We ran HSE on interstitial O near the interface of monoclinic HfO2(001) on amorphous SiO2 (5.1 Å into the monoclinic HfO2 from interface 2, bonded to 3 Hf + 1 O at charge +2, bonded to 3 Hf at charge -2) (remark: one site in one model; a metastable level; not converged with the cell's size; this method missed its lab check) and found that its transition level above valence band of monoclinic HfO2 (+2/+1) is 1.28 eV, its transition level below conduction band of monoclinic HfO2 (+2/+1) is 4.40 eV, its transition level above valence band of amorphous SiO2 (+2/+1) is 1.85 eV and its transition level below conduction band of amorphous SiO2 (+2/+1) is 5.63 eV.